Calculated properties

We ran PBEsol on HSE06 geometries on Mn incorporated on the Si sublattice in β-silicon nitride in P6$_3$/m (charge -2, spin 5/2, about Cs symmetry, nucleus: N with 3 Si at 1.73 to 1.76 Å, 3.05 Å from the atom with the most spin) and found that its ¹⁴N Fermi contact hyperfine constant is 0.82 MHz, its dipolar hyperfine coupling T of ¹⁴N (A∥ = A$_{iso}$ + 2T) is 0.33 MHz, its ¹⁴N NQCC is -2.26 MHz and its net spin within the atom's Voronoi cell is 0.023 electrons.